Crystal	Space group	Case	Theory	Theoretical band gap [eV]
MgZn3SeTe3	Cm	(010) surface, 8.5 Å film	BEEF-vdW	1.98